Computed values

At the optB88-vdW level, IrNi₂Pd₃ (Amm2) (remark: doubtful: it includes the strain energy of another functional's geometry) shows a mixing energy relative to IrNi₅ and IrPd₅ in the Amm2 structure of 31.61 meV/atom.

At the HISS level, Ba2Ir2S3O (Pm) shows a DOS near EF (about ±0.4 eV) of 0.311 states/eV per atom.

According to r2SCAN, a neutral Rh vacancy (14-fold site) in Rh3CuAl2 (P4/mmm) (24-atom cell) has an average nearest-neighbor outward relaxation at the defect site of -0.005 Å and a maximum change in position of a host atom of 0.027 Å.

At the HSE06 level, Ga substituting for Si in V3Si (C2) (1 in 8) (remark: doubtful: the cells may differ in a second way, such as a distortion that only some of them made, so their differences needn't come from the stated change) shows a DOS near EF (about ±0.4 eV) of 0.503 states/eV per atom.